First-principles data

## a-Si3N4 with 4.3 NH2/nm² and 4.3 NH/nm², etch step (*N)2(*NH)SiF + HF(g) + NH3(g) → (*N)(*NH)SiF2 + *NH + NH3(g) (HF breaking the Si-N back bond (to *N), with NH3 as the proton's relay), at the silicon atom that originally has one 1.61 Å Si-F bond and 1.70, 1.78 and 1.82 Å Si-N bonds, losing the 1.78 Å bond, 1.16 nm² per cell
HSE06-D3(BJ)//r2SCAN+rVV10 results
remark: r2SCAN+rVV10 missed its lab check on barriers; a higher saddle may lie on the way; its edge-sharing tetrahedra may be unusually reactive; one patch of a glass that a learned potential made; one site of one small amorphous model; other bonds change too; the saddle covers only part of the step; the surface is metastable, as it has a lower form
activation barrier (from an intermediate): 2.16 eV
transition-state energy (relative to the separated reactants): -0.20 eV
reverse barrier (from an intermediate): 1.66 eV

## SiH2(NEt2)2 adsorbed on bare hexagonal La2O3(0001), 0.62 intact molecules per nm²
RPBE-D3//r2SCAN+rVV10 results
remark: not checked against measurements
adsorption energy (negative if bound): -1.51 eV

## an O vacancy near the interface of amorphous SiO2 on amorphous InGaZnO4 (model 2), 1.8 Å into the amorphous SiO2 from interface 1, total charge 0, reaction: among the atoms of Si-Si + NH3, a step that breaks Si-H and N-H and forms Si-H and N-H
RPBE results
remark: one path at one site in one model; only one step of a longer route, starting from an intermediate; not checked against measurements
reaction energy (final less initial state): 0.00 eV

## Ir atom dissolved interstitially in amorphous TiSi2O6, charge state +1, averaged over cells
DFT (r2SCAN) results
remark: a learned potential made the glass
Bader charge of Ir (at the start of migration): 0.68 e
net spin moment (at the start of migration): 0.0 μB
distance from Ir to its nearest atom (at the start of migration): 1.99 Å
strain energy of the glass (at the start of migration): 2.08 eV

## Si(100)-(2×1), with one Cl on each dimer atom, etch step (*Si)2(*SiCl)SiCl + CF3(g) → (*Si)(*SiCl)SiCl(CF3) + *Si• (CF3• breaking the Si-Si back bond), 1.18 nm² cell
r2SCAN+rVV10 results
remark: its k-points omit Γ, so the gap may be too wide
highest occupied level of the slab (before the step, relative to vacuum): -6.21 eV
lowest unoccupied level of the slab (before the step, relative to vacuum): -4.71 eV

## gaseous NiCl2(NHMe2), name: dichloro(dimethylamine)nickel
binary-encounter-Bethe (BEB) theory on G0W0 levels//ωB97X-D3(BJ) results
remark: not checked against measurements
peak total electron-impact ionization cross section: 18.0 Å²
electron energy at the peak of the ionization cross section: 81 eV

## BCl adsorbed on Rh(100)
rev-vdW-DF2 results
net Bader charge on the adsorbate: 0.01 e
work function change on adsorption (one adsorbate per 1.16 nm²): 0.16 eV
highest harmonic wavenumber of the adsorbate: 757 cm-1

## one Nb atom on free-standing monolayer 1H-WSe2 with two neighbouring Se vacancies in the upper face
rev-vdW-DF2 on r2SCAN+rVV10 geometries results
remark: the same calculation in r2SCAN+rVV10 missed its lab check; the top is a crossing of two electronic states
energy relative to the free atom (at the transition state for passing through): -2.60 eV
energy relative to an adatom on the pristine sheet (at the transition state for passing through): -0.62 eV

## gaseous HfCl3(OEt), name: trichloro(ethoxo)hafnium
binary-encounter-Bethe (BEB) theory on Hartree-Fock orbitals with an ωB97M-V threshold results
remark: not checked against measurements
total electron-impact ionization cross section at 12 eV: 0.172 Å²
total electron-impact ionization cross section at 15 eV: 1.76 Å²

## clean InP(110) surface, etch step *PH2 + *PH → *P + PH3(g) (PH3 forming from PH2 and a neighbouring PH; once the site has reacted with 3 HF), surface area of 1.47 nm² per cell
r2SCAN+rVV10 results
remark: not checked against measurements; other bonds change too; the initial surface may have a lower form; the reference surface relaxed to a lower form
reaction energy (to the separated products, at the best site found): 1.27 eV

## gas-phase dissociation NbCl5(NCMe)⁺ → NbCl5 + MeCN⁺, NCMe: acetonitrile
ωB97M-V//ωB97X-D3(BJ) results
remark: not checked against measurements
dissociation energy at 0 K: 3.28 eV

## CH3 on the Al/Ru-terminated (110) surface of RuAl
r2SCAN+rVV10//rev-vdW-DF2 results
remark: the same calculation in rev-vdW-DF2 missed its lab check on binding energies; the slab's lower magnetic state isn't used
harmonic free energy of adsorption at 10 Pa (200 °C): -0.95 eV
harmonic free energy of adsorption at 10 Pa (300 °C): -0.71 eV
harmonic free energy of adsorption at 10 Pa (400 °C): -0.46 eV